When one impact of a neutral 14.3 eV Xe atom on uncovered Pt(111) substrate (incident at 45° from the normal, on a line that passes 0.97 Å from Pt at the top and 1.34 Å from Pt at the top, slab at 0 K, at the moment of the greatest force on the projectile) is calculated with PBEsol on r2SCAN geometries (remark: not checked against measurements; one trajectory, not a mean), the potential energy relative to the slab at rest and the projectile at infinity is 5.65 eV.
When one impact of a neutral 50 eV Ar atom on dimerized Si(100) (2×1) with a single Br chemisorbed on every dimer atom (incident at 75° from the normal, on a line that passes 1.68 Å from Br 2.1 Å above the top and 0.29 Å from Br 2.1 Å above the top, slab at 0 K, at the moment of the greatest force on the projectile) is calculated with r2SCAN (remark: not checked against measurements; one trajectory, not a mean), the potential energy relative to the slab at rest and the projectile at infinity is 4.67 eV.
When one impact of a neutral 8 eV He atom on uncovered W(100) substrate (incident along the normal, on a line that passes 0.77 Å from W at the top and 1.23 Å from W 1.5 Å below the top, slab at 0 K, at the moment of the greatest force on the projectile) is calculated with RPBE on r2SCAN geometries (remark: not checked against measurements; one trajectory, not a mean), the potential energy relative to the slab at rest and the projectile at infinity is 6.35 eV.